Calculated properties

Sn4PbGeTe6 (C2/m) by r²SCAN -> energy of mixing ΔE_mix (reference states: Sn2GeTe3 and Sn2PbTe3, both in space group P-3m1) 6.831 meV atom⁻¹